## bare tetragonal SrTiO3(001), SrO-ended, surface Sr atom (bonded to 8 O; 0.2 Å below the surface's top heavy atom; one of 8 alike)
r²SCAN+rVV10 results
remark: the real surface's full reconstruction is left out
d_min(Sr–O): 2.56 angstrom
largest bond length d(Sr–O): 2.76 angstrom